Q: What does r2SCAN on r2SCAN+rVV10 geometries give for an N atom (bonded to 2 C and Hf; one of 3 alike) of intact adsorbed Hf(NMe2)4 on chlorine-passivated Si₀.₅Ge₀.₅(100)-2×1 surface (one Cl on each dimer atom) (coverage 0.82 per nm²) (remark: one random arrangement of the alloy; at best metastable, as a reacted form is lower)?
A: The Bader charge of N (ground state) is -1.31 e, the Bader charge of N (with the core hole, counting its charge) is -1.20 e, the adsorbate's gain of Bader electrons with the core hole (which overstates the charge transfer) is 0.13 and the range of the initial-state N 1s shifts over the like atoms (highest less lowest) is 0.08 eV.

Q: What does RPBE give for Re [#194] (in tension along [10-10], other stresses relaxed) (remark: in r2SCAN the structure is unstable, or nearly so, even before it's strained)?
A: The true tensile stress (at 15% tensile strain) is 38.3 GPa, the true tensile stress (at 17.5% tensile strain) is 41.2 GPa, the true tensile stress (at 20% tensile strain) is 42.9 GPa, the true tensile stress (at 22.5% tensile strain) is 43.5 GPa, the true tensile stress (at 25% tensile strain) is 43.4 GPa and the true tensile stress (at 27.5% tensile strain) is 41.6 GPa.

Q: What does r2SCAN+rVV10 on rev-vdW-DF2 geometries give for an ordered monolayer of the amine C18H39N (R-NH2 → RNH2*, R = octadecyl) on unpassivated tetragonal W₂N(001) slab with the β-Mo₂N structure (3.64 molecules per nm², 2 per cell) (remark: this kind of calculation missed its lab check; such changes were mostly too negative)?
A: The change in work function on coating is -2.14 eV.

Task: estimate the r2SCAN with HSE06 band edges result for Si on La's site in rhombohedral LaAlO3 [R-3c] (remark: this method missed its lab check).
Answer: highest stable charge 1 e and lowest stable charge -1 e

Task: estimate the harmonic transition-state theory on rev-vdW-DF2 result for the reaction RuO(PhEt)* → Ru(PhEt)* + O* on Ru(10-15) (PhEt: ethylbenzene) (remark: this method missed its lab check on barriers; an adsorbate's ring lies on the surface, and has nearly left its metal; the barrier may be too low, as DFT didn't follow the whole path).
Answer: log10 of the backward rate constant in s⁻¹ (300 °C, per site at unit coverages) 5.6

Q: What does r²SCAN give for near-interface H interstitial in the nitrided SiO₂/4H-SiC(112̄0) stack (4.9 Å into the amorphous SiO2 from interface 2, bonded to 1 O at charge +1, bonded to 1 Si at charge -1) (remark: one site in one model; a metastable level in HSE06; the same calculation in HSE06 missed its lab check)?
A: The transition level above valence band of 4H-SiC (+1/0) is 2.12 eV.

Q: What does rev-vdW-DF2 give for an ordered monolayer of the phosphonic acid C6H7O3P (R-PO(OH)2 → RPO3* + H2, R = phenyl) on clean NiAl(110) (4.33 molecules per nm², 2 per cell) (remark: this kind of calculation missed its lab check)?
A: The monolayer thickness (from the uncoated surface's top atom to the molecules', not counting H) is 6.8 Å.

Task: estimate the harmonic transition-state theory on optB88-vdW//rev-vdW-DF2 result for the dissociation of adsorbed CH₃CH₂OH into adsorbed CH₃CH₂O and H on (CH₃)₃CN-precovered Mo(110) (2.9 (CH₃)₃CN per nm²) (1.75 nm² cell) (remark: the same calculation in rev-vdW-DF2 missed its lab check on clean surfaces' barriers; any barrier to entering the layer is left out).
Answer: log10 of the reaction probability per collision from the gas (300 °C, if the layer doesn't block it) -1.1

Q: What does RPBE give for unsaturated Si bond on an Si atom bonded to one Ge, one O and one Si near the interface of HfO₂/SiO₂ on Si₀.₅Ge₀.₅(001) with the in-plane lattice constant of Si (0.7 Å into the Si0.5Ge0.5 from interface 1, the upper (001) face of Si0.5Ge0.5 against SiO2, total charge 0, reaction: Si-H → H in one of that atom's back bonds) (remark: one path at one site in one model; the same calculation in HSE06 missed its lab check)?
A: The forward barrier is 1.98 eV.

Task: estimate the LC-ωPBE-D3(BJ)/SMD//B3LYP-D4 result for the aqueous cleavage of the Y-O bond of Y(OH)2(H2O)-OY(OH)2(H2O) (a cluster model of Y2O3) by F⁻ (3 further explicit waters, etchant at 1 mol/L, a path on which the metal first binds the new group) (remark: this method missed its lab check; the change with temperature is unreliable; rough, as its top isn't a saddle; the metal has fewer neighbors than in many solids, so may react far more easily than its film; the metal may hold too few waters; ωB97M-V's barriers on metals are below measured ones; forms with a further bridge, which can be much lower, were left out).
Answer: log10 of the Eyring rate per bond in s⁻¹ (80 °C, 1 mol/L of etchant) 8.9

Task: estimate the ωB97M-V/SMD//B3LYP-D4 result for the aqueous cleavage of the Si-O bond of Si(C(CH3)3)(CH3)2-OSiH3 (a cluster model of a silylated oxide or low-k film) by H3PO4 (3 further explicit waters, etchant at 1 mol/L, direct path with no adduct) (remark: this method missed its lab check).
Answer: electronic energy of the reactant complex relative to the separated reactants -37.0 kJ/mol, electronic energy of the transition state relative to the separated reactants (Si-O forms, Si-O breaks and 3 H transfers) 65.8 kJ/mol and electronic energy of the product complex relative to the separated reactants -48.3 kJ/mol

Q: What does rev-vdW-DF2 give for the band of the Hf-N stretch of N bonded to two C and Hf (mixed with the rock of CH3 bonded to N; symmetric N-C stretch of CH3 bonded to N; the higher in wavenumber of 2 such; one mode per cell) at the reacting site before the step O-Hf(C5H5)(NMe2)2* → O-HfH(C5H5)(NMe2)* + MeN=CH2 (earlier: HfCp(NMe2)3 binds at O-H and loses NMe2 as HNMe2) on α-cristobalite SiO₂(101) surface with 4.9 single silanol groups per nm² (1.6 nm² cell) (remark: such values missed their lab check in r2SCAN+rVV10)?
A: The harmonic wavenumber is 532 cm-1.

Task: estimate the rev-vdW-DF2 result for the reaction Al(EtCp)(CH3)2* → Al(CH3)2* + (EtCp)* on Al/Co-terminated CoAl(110) (remark: this method missed its lab check; an adsorbate's ring lies on the surface, and has nearly left its metal; only an estimate, as no saddle converged).
Answer: activation barrier from the adsorbed reactant 0.26 eV

Task: estimate the DD-r2SCAN result for the Be–Be complex (Be_C–Be_C) in cubic diamond (C) (in its lowest form at each charge).
Answer: lowest principal value of the elastic dipole (positive if it expands the crystal) (charge -1, Fermi level at the valence band top) 3.8 eV, middle principal value of the elastic dipole (positive if it expands the crystal) (charge -1, Fermi level at the valence band top) 24.1 eV and highest principal value of the elastic dipole (positive if it expands the crystal) (charge -1, Fermi level at the valence band top) 32.9 eV

Task: estimate the RPBE result for Pd₃Be [#63] (remark: not checked against measurements).
Answer: Fermi surface area summed over both spins 24.7 Å⁻², mean Fermi velocity 6.36 ×10⁵ m/s and density of states at the Fermi level 0.344 states/(eV atom)

Task: estimate the HSE06 result for the P–P complex (P_Si–P_Si) in Si₂N₂O [#36] (in its lowest form at each charge) (remark: not checked against measurements).
Answer: transition level above valence band (0/-2) 5.46 eV, pressure coefficient of the transition level's height above the valence band (0/-2) 40 meV/GPa and pressure coefficient of the transition level's depth below the conduction band (0/-2) 18 meV/GPa